Calculated properties

formula & symmetry & case & functional & near-Fermi-level density of states (DOS, window half-width ≈ 0.2 eV) [states/eV per atom] \\
\hline
C14 ReBe$_2$ & - & (10$\bar{1}$0) facet, 7.5 Å slab & PBEsol+SOC & 0.511 \\
Pd$_3$ZrSc$_2$ & P4/mmm & (110) facet, 4.6 Å slab & r²SCAN & 0.879 \\